Calculated properties

| formula | space group | case | theory | result |
|---|---|---|---|---|
| LaFe$_{2}$Zn$_{2}$C | P4/mmm | same cell size and shape as LaRu$_{2}$Zn$_{2}$C | mBEEF | magnetization M 0.73 μB/atom |
| Mg$_{3}$SnSi$_{2}$O$_{8}$ | C2/m | (100)-plane biaxial strain: +2%, cell clamped out of plane | GW (G₀W₀@HSE06) | calculated band gap E$_{g}$ 4.32 eV |